Computed values

SrMg$_2$La (Fm-3m, No. 225) / PET-OMat-S (machine-learned potential) / bulk modulus K: 26 GPa
Hg$_4$S$_2$SeTe (P-4m2, No. 115) / r2SCAN / bulk modulus K: 51 GPa